With r2SCAN+rVV10, we obtain for a shorted capacitor of tetragonal (P4mm) KNbO3 (001) between SrO-ended SrMoO3(001) electrodes (17 cation planes thick, ending in NbO2, cubic perovskite SrMoO3 strained to fit the film, abrupt single-domain model, at the interface that the polarization points toward) (remark: not checked against measurements) an areal density of contacts from the film's Nb to the electrode's Sr of 25.4 per nm², a shortest length of contacts from the film's Nb to the electrode's Sr of 3.47 Å, a mean length of contacts from the film's Nb to the electrode's Sr of 3.47 Å, an areal density of contacts from the film's K to the electrode's Sr of 6.3 per nm², a shortest length of contacts from the film's K to the electrode's Sr of 4.05 Å and a mean length of contacts from the film's K to the electrode's Sr of 4.05 Å.